When the band of the O-H stretch of OH bonded to Ge and Hf (one mode per cell) at the reacting site after the step O-H* + HfCl4 → O-HfCl3* + HCl on Ge(100)-(2×1) with coadsorbed OH and H (one pair per dimer, all OH along one edge of the dimer row) (in-plane cell area of 1.3 nm²) is calculated with PBEsol (remark: not checked against measurements; the product may have lower forms; rough, from few k-points), the infrared intensity (per cell, summed over both in-plane directions) is 18 km/mol.

We ran rev-vdW-DF2//r2SCAN+rVV10 on the reaction RuO2(OH)(μ-O)* + H2 → RuHO2(μ-O)* + H2O on methylated amorphous SiO2 (a model of SiOCH), with 2.8 Si-CH3 and 1.4 OH per nm², carrying the product of C-H* + RuO4 → C-(RuO4·H)* (A = 1.45 nm² per cell) (remark: not checked against measurements; one patch of a glass that a learned potential made; the slab may have a lower form) and found that its activation barrier (from the adsorbed state) is 1.38 eV, its transition-state energy (relative to the separated reactants) is 1.32 eV and its reaction energy (from the separated reactants to the separated products) is 0.04 eV.

We ran ωB97M-V/C-PCM//B3LYP-D4 on the aqueous cleavage of the Ge-O bond of Ge(OH)3-OH by HF (3 further explicit waters, etchant at 1 mol/L, associative path) (remark: this method missed its lab check; the change with temperature is unreliable) and found that its log10 of the Eyring rate per bond in s⁻¹ (80 °C, 1 mol/L of etchant) is 5.2.

When an isolated slab of 4 cation layers cleaved from bulk α-Al2O3 (corundum, R-3c) along the (0001) plane (clean slab, indexed to a 4.8 × 4.8 × 13.0 Å bulk cell) is calculated with PBEsol on r2SCAN+rVV10 geometries (remark: not checked against measurements), the surface energy (mean of both faces) is 1.86 J/m2, the energy relative to the bulk α (corundum, R-3c) phase is 566.1 meV per cation and the magnitude of the difference between its faces' vacuum levels is 0.00 eV.

When RuO4 adsorbed on amorphous HfO2 with 6.7 OH per nm² (1.19 nm² cell) is calculated with transition-state theory on rev-vdW-DF2//r2SCAN+rVV10 (remark: not checked against measurements; a structure isn't fully relaxed; one patch of a glass that a learned potential made), the Arrhenius activation energy of molecular desorption (250 °C) is 0.55 eV, the log10 of the rate constant of molecular desorption in s⁻¹ (150 °C) is 9.3, the log10 of the rate constant of molecular desorption in s⁻¹ (250 °C) is 10.6, the log10 of the rate constant of molecular desorption in s⁻¹ (350 °C) is 11.4 and the log10 of the rate constant of molecular desorption in s⁻¹ (450 °C) is 12.0.

When a vacancy of Hf in HfSiO4 in I41/amd (net spin 1 μB at charge +1 and 0 μB at charge 0) is calculated with HISS (remark: this method missed its lab check), the transition level above valence band (+1/0) is 1.61 eV and the transition level below conduction band (+1/0) is 6.60 eV.

When the reaction MoCp2Cl2* → Mo(cyclo[CCHCHCHCH])CpCl2* + H* on Mo(110) is calculated with r2SCAN+rVV10//rev-vdW-DF2 (remark: this method puts whole depositions too far uphill), the reaction energy (each species adsorbed separately) is -4.05 eV.

When the polar Pca2₁ phase of Hf0.5Zr0.5O2 with 12.5 cat.% Al and 12.5 cat.% Ta (zero pressure, one Hf12Zr12Al4Ta4O64 SQS) is calculated with PBEsol, the mean static permittivity (at fixed strain) is 26.0, the static permittivity along the long axis a (at fixed strain) is 20.2, the static permittivity along b (at fixed strain) is 28.7 and the static permittivity along the polar axis c (at fixed strain) is 29.0.

When the transition state of the gas-phase reaction Ru(C2H5)Cp(CO)2 + cyclo[OSiH2OSiH2OSiH2OSiH2] → Ru(OSiH2OSiH2OSiH2OSiH2CH2CH3)Cp(CO)2 (singlet path; second reactant: a molecular model of a siloxane ring of four Si; surface modeled: silica) is calculated with ωB97X-D3(BJ), the Si-C distance (forming bond) is 1.95 Å and the Si-C Mayer bond order (forming bond) is 0.92.

We ran harmonic transition-state theory on r2SCAN+rVV10//rev-vdW-DF2 on the reaction C2H5* → C2H4* + H* on Rh(111) (remark: the same calculation in rev-vdW-DF2 missed its lab check on barriers; the slab's lower magnetic state isn't used) and found that its log10 of the forward rate constant in s⁻¹ (200 °C) is 10.0, its log10 of the forward rate constant in s⁻¹ (300 °C) is 10.5, its log10 of the forward rate constant in s⁻¹ (400 °C) is 10.8 and its log10 of the backward rate constant in s⁻¹ (300 °C, per site at unit coverages) is 6.0.

We ran PBEsol on r2SCAN geometries on the model's 2 Hf atoms bonded to six O and one Ru in the amorphous HfO2 in a stack of Ru(0001)/amorphous HfO2/Ru(0001) stack (remark: atoms' shifts narrowly missed their lab check; one small model of the interface; the stack has a lower, rebuilt form; the shift's zero is unsure by a few tenths of an eV; the frozen core made Hf's shifts 21% too large in test molecules) and found that its mean initial-state Hf 4f binding-energy shift (relative to the mean line 3 to 5.5 Å from the metal in the amorphous HfO2) is -0.01 eV, its lowest initial-state Hf 4f binding-energy shift (relative to the mean line 3 to 5.5 Å from the metal in the amorphous HfO2) is -0.07 eV and its highest initial-state Hf 4f binding-energy shift (relative to the mean line 3 to 5.5 Å from the metal in the amorphous HfO2) is 0.05 eV.

When the gas-phase formation of Al(CH3)2I and SiH3I from AlH(CH3)2 and SiH2I2 via ligand exchange is calculated with PBE0-D3(BJ)//ωB97X-D3(BJ) (remark: not checked against measurements), the reaction enthalpy at 298 K is -82.9 kJ/mol.

We ran r2SCAN on Cl substituting for Ti at the (011) twin boundary in C54 TiSi2 (3.53 solute atoms per nm², with a the shortest axis and c the longest) and found that its shortest Cl-Ti distance is 2.50 Å, its shortest Cl-Si distance is 2.55 Å, its Bader charge of the Cl solute is -0.74 e and its expansion normal to the boundary, relative to the clean one is 0.24 Å.

We ran HSE06 on Sn-for-Se substitution in a freestanding 2H-phase WSe2 monolayer (remark: such values missed their lab check) and found that its transition level above valence band (-1/-2) is 2.21 eV, its transition level below conduction band (-1/-2) is -0.13 eV and its transition level relative to the vacuum level (-1/-2) is -3.26 eV.

When the aqueous conversion of [MoOCl2(OH)2(H2O)]⁻ (distorted octahedral, doublet) to [MoOCl2(OH)2]⁻ (trigonal bipyramidal, doublet) (equation balanced using liquid H2O) is calculated with PBE0-D3(BJ)/SMD//B3LYP-D4 with no outer waters (remark: not checked against measurements), the standard Gibbs energy change at 25 °C is -10.6 kJ/mol.

We ran r2SCAN ΔSCF on an In atom (neighbours O at 2.12, 2.17, 2.19 and 2.22 Å; H at 1.83 Å; nearest metal In at 3.13 Å; 1.83 Å from the defect) at an O vacancy holding one H (charge +1; as H on metal; the missing O was bonded to 3 In; nearest metals In at 2.1 Å, In at 2.3 Å, In at 3.1 Å, In at 3.7 Å and In at 3.9 Å) in am-In2O3 (remark: not checked against measurements; a learned potential made the glass; includes a lasting rearrangement of the glass; without the cell's charged background, about 0.2 eV higher per unit of positive charge) and found that its core-level In 3d binding-energy shift (relative to its element's mean in the defect-free film) is 0.56 eV.